Simulation summary

r²SCAN run on near-interface interstitial H atom in the Al2SiO5-on-GaN(0001) stack, 1.8 Å into the GaN from interface 1, the Ga face, (0001), of GaN against Al2SiO5, bonded to 1 N at charge +1, bonded to 1 Ga at charge -1 (remark: one site in one model; shallow levels aren't counted; its depth differs with its charge) finished: preferred charge state in the p-type limit (Fermi level at the GaN VBM) = 1 e, q(E_F = E_CBM), GaN = -1 e